Calculated properties

1. trigonal C₆Hf₄O₂Ta₂Ti in P3̄m1: r²SCAN D_calc 11.14 g/cm3, cohesive energy per atom 7.94 eV/atom, DOS at the Fermi level 0.15 per eV per atom
2. orthorhombic Bi₂O₅Si in Cmc2₁: r²SCAN D_calc 7.82 g/cm3, formation energy with respect to competing phases 11 meV atom⁻¹, cohesive energy per atom 4.89 eV/atom
3. tetragonal Co₃Cu₅In₁₆ in P4/mmm: r²SCAN D_calc 7.95 g/cm3, formation energy with respect to competing phases 43 meV atom⁻¹, cohesive energy per atom 3.01 eV/atom, DOS at the Fermi level 0.44 per eV per atom
4. rhombohedral Bi₂Ge₃Se₆ in R3m: r²SCAN+D4 D_calc 6.46 g/cm3, formation energy with respect to competing phases 74 meV atom⁻¹, DOS at the Fermi level 0.16 per eV per atom
5. trigonal Al₃SbTe₆ in P3̄1c: r²SCAN+rVV10 D_calc 3.83 g/cm3, cohesive energy per atom 3.29 eV/atom
6. monoclinic Cs₂DyLuS₂Se₂ in Pm: r²SCAN+rVV10 D_calc 5.81 g/cm3, formation energy with respect to competing phases 14 meV atom⁻¹
7. monoclinic CuO₆V₂ in C2/c: r²SCAN+U D_calc 3.70 g/cm3, formation energy with respect to competing phases 9 meV atom⁻¹
8. orthorhombic N₃₀SbTa₁₇ in Amm2: r²SCAN D_calc 9.74 g/cm3, formation energy with respect to competing phases 41 meV atom⁻¹, cohesive energy per atom 7.03 eV/atom
9. orthorhombic FeSbTi in Pnma: r²SCAN D_calc 7.31 g/cm3, formation energy with respect to competing phases 113 meV atom⁻¹, cohesive energy per atom 4.23 eV/atom, DOS at the Fermi level 0.38 per eV per atom
10. Ta2AlC MAX phase in P63/mmc: r²SCAN D_calc 11.69 g/cm3, formation energy with respect to competing phases 6 meV atom⁻¹, cohesive energy per atom 7.34 eV/atom, DOS at the Fermi level 0.31 per eV per atom [experiment: density 11.46 g/cm³]
11. ScZr2C2O2 in R-3m: r²SCAN D_calc 5.45 g/cm3, formation energy with respect to competing phases 441 meV atom⁻¹, cohesive energy per atom 7.03 eV/atom, DOS at the Fermi level 0.36 per eV per atom
12. CsTi3O6 in Immm: r²SCAN D_calc 4.19 g/cm3, formation energy with respect to competing phases -11 meV atom⁻¹, cohesive energy per atom 6.29 eV/atom, DOS at the Fermi level 0.37 per eV per atom